First-principles data

With r2SCAN, we obtain for ordered TiTa0.5Nb2.5 [#139] a principal EFG component Vzz at the Ti site of 0.69 ×10²¹ V/m², an EFG asymmetry parameter η at the Ti site of 0.25, a magnitude of the Ti quadrupole coupling constant of 4.12 MHz, a highest Ti NQR frequency of 0.878 MHz, a principal EFG component Vzz at the Ta site of -4.91 ×10²¹ V/m² and an EFG asymmetry parameter η at the Ta site of 0.79.

Calculations on NH4Fe(HAsO4)2 [P-1] with r²SCAN+U yield a nearest-neighbour H–O distance of 1.00 Å, a nearest-neighbour N–H distance of 1.02 Å, a nearest-neighbour As–O distance of 1.66 Å and a nearest-neighbour Fe–O distance of 1.96 Å.

With r²SCAN+rVV10, we obtain for TlDyS2 [R-3m] an electron effective mass for density of states calculations of 2.6 m_0, an effective DOS Nc (T = 300 K) of 1e+20 cm^-3, an energy difference between the first and second conduction bands of 0.08 eV, an effective mass of a hole (m*h) of 0.36 m_0, a DOS effective mass m*_DOS (holes) of 0.40 m_0 and a NV (300 K) of 6.4e+18 cm^-3.

With r²SCAN+rVV10 shifted to the HSE06 gap, we obtain for SbOF [P21/m] a n(589 nm) at 13° from the a axis of 1.88, a refractive index n for 589 nm light polarised at 14° to the c axis of 1.95 and a refractive index for 589 nm light polarised parallel to the b-axis of 2.14.

With r²SCAN shifted to the HSE06 gap, we obtain for SrPt4P6 [#15] a calculated blueshift of the absorption onset from the bandgap of 0.31 eV, an energy at which direct absorption first reaches 10 per micrometre of 1.80 eV, an α_dir(589 nm) of 21 per μm and a photovoltaic efficiency limit of a 0.5 μm film from direct optical transitions of 20.5 %.

With r²SCAN+rVV10, we obtain for ordered SnTe0.5S0.5 [#26] a calculated Eg (direct) of 0.74 eV and a calculated band gap with SOC of 0.31 eV.

Calculations on SrCu2Zn [#160] with r2SCAN yield a CIE 1976 lightness of 84, an a* of 4, a CIELAB b* of 10 and a C* value in CIELAB color space of 10.

With r2SCAN, we obtain for LaMg3Al8 [#156] a reflectance (λ = 450 nm) of 77 %, a reflectance (λ = 550 nm) of 74 %, a reflectance (λ = 633 nm) of 74 % and a reflectance (λ = 650 nm) of 74 %.

Calculations on La2Au3Zn [#69] with r2SCAN yield a La 5d partial density of states at the Fermi level per eV per La atom of 1.13, a La 4f partial density of states at the Fermi level per eV per La atom of 0.15, an Au 5d partial density of states at the Fermi level per eV per Au atom of 0.051 and a Zn 3d partial density of states at the Fermi level per eV per Zn atom of 0.006.

With r2SCAN, we obtain for BaAu4In2Ga [R-3m] an elastic shear modulus of 10.0 GPa, a Young's modulus of elasticity of 28.5 GPa, a Poisson ratio of 0.42, a density of 10.9 g/cm3, an inverse volume compressibility of 59.8 GPa and an A^U of 1.9.

With r2SCAN, we obtain for CaRh6Bi4 [P-6m2] an elastic modulus c11 of 180 GPa, an elastic modulus c12 of 122 GPa, an elastic modulus c13 of 108 GPa, an elastic modulus c33 of 171 GPa and an elastic modulus c44 of 31.8 GPa.

Calculations on CeMnAl2 [#63] with r2SCAN yield a V/N of 18.2 Å³ per atom.

With r2SCAN, we obtain for SrCuOSe [#186] (remark: metallic, and in good metals electrons carry most of the heat) a bulk modulus divided by modulus of rigidity of 2.64, a vl of 4.28 km/s, a shear sound velocity of 2.15 km/s, an average elastic wave velocity vm of 2.41 km/s, a TD of 265 K and a minimum lattice thermal conductivity of 0.65 W/(m K).

Calculations on Au2Al2Bi [#139] with r2SCAN yield a resistivity–mean free path product along the worst axis of 16.4 ×10⁻¹⁶ Ω m².

Calculations on FrAmBr6 [#166] with r²SCAN+rVV10 shifted to the HSE06 gap yield a calculated blueshift of the absorption onset from the bandgap of 0.26 eV, an energy at which direct absorption first reaches 10 per micrometre of 1.31 eV, an α_dir(589 nm) of 23 per μm and a photovoltaic efficiency limit of a 0.5 μm film from direct optical transitions of 17.9 %.

With r²SCAN+rVV10, we obtain for CaLa5Te8 [I-4] an elastic modulus c11 of 100 GPa, an elastic modulus c12 of 29.1 GPa, an elastic modulus c13 of 29.2 GPa, an elastic modulus c33 of 97.4 GPa, an elastic modulus c44 of 20.9 GPa and an elastic modulus c66 of 22.8 GPa.